Computed values

HSE gives Ca3RuO6 (P21/c, No. 14) a conduction-band effective mass of 2.00 mₑ. r²SCAN gives Ba2Pt4AgSn3 (P-4m2) a reflectance (λ = 450 nm) of 42 %, a reflectance (λ = 550 nm) of 55 %, a reflectance (λ = 633 nm) of 57 % and a reflectance (λ = 650 nm) of 57 %.